Calculated properties

1. Si7C (P-43m, no. 215): r2SCAN (remark: doubtful) density of states within about 0.2 eV of the Fermi level 0.028 states/eV per atom
2. delta-VN: PBE density of states within about 0.2 eV of the Fermi level 0.860 states/eV per atom, mean Fermi velocity 4.368 10⁵ m/s
3. VNbTaN3 (P-6, no. 174): PBEsol (remark: doubtful) density of states within about 0.2 eV of the Fermi level 0.189 states/eV per atom
4. ordered Hf0.5Zr0.5 (P-6m2, no. 187), (0001) biaxial strain, ε = -4.5%: WC density of states within about 0.2 eV of the Fermi level 1.050 states/eV per atom, mean Fermi velocity 3.083 10⁵ m/s
5. SnCe3 (Pm-3m, no. 221), constrained to the La3Sn lattice: PBE density of states within about 0.2 eV of the Fermi level 3.236 states/eV per atom, mean Fermi velocity 1.233 10⁵ m/s, spin polarisation near the Fermi level 51.74 %, largest spin moment on one atom 1.076 μB
6. SnNiLaH2 (P63/mmc, no. 194), [0001] axis strained uniaxially by +3%: r2SCAN density of states within about 0.2 eV of the Fermi level 0.352 states/eV per atom, energy relative to the unstrained cell 3.477 meV/atom, uniaxial stress, positive in tension 2.438 GPa
7. Ga3Zn3Pt4 (P2/m, no. 10), ε_biax = +2.4% in the (001) plane, all other strains zero: PBE density of states within about 0.2 eV of the Fermi level 0.381 states/eV per atom, energy relative to the unstrained cell 16.38 meV/atom, mean in-plane stress, positive in tension 6.415 GPa
8. fcc Ti: PBEsol density of states within about 0.2 eV of the Fermi level 1.645 states/eV per atom, mean Fermi velocity 3.565 10⁵ m/s, shear modulus (Hill average) 37.88 GPa, Young's modulus (Hill average) 102.4 GPa, elastic constant C11 140.2 GPa, elastic constant C12 102.1 GPa [expt.: Ti (P63/mmc): shear modulus = 45 GPa (polycrystal, 298 K, commercial purity, grade 1, typical, torsion), Young's modulus = 110 GPa (annealed)]
9. TiHfCN (P4/mmm), -0.8% uniaxial strain along [001]: PBE density of states within about 0.2 eV of the Fermi level 0.307 states/eV per atom, mean Fermi velocity 6.416 10⁵ m/s, energy relative to the unstrained cell 1.269 meV/atom, uniaxial stress, positive in tension -4.583 GPa
10. CaZnGeBi2 (P-6m2): LDA density of states within about 0.2 eV of the Fermi level 0.435 states/eV per atom
11. PtIrW2 (Pmm2, no. 25), [010] axis strained uniaxially by +2%: r2SCAN density of states within about 0.2 eV of the Fermi level 0.464 states/eV per atom, mean Fermi velocity 5.722 10⁵ m/s, energy relative to the unstrained cell 10.10 meV/atom, uniaxial stress, positive in tension 10.76 GPa
12. Mo2TiHfCN3 (P3m1, no. 156): PBE density of states within about 0.2 eV of the Fermi level 0.698 states/eV per atom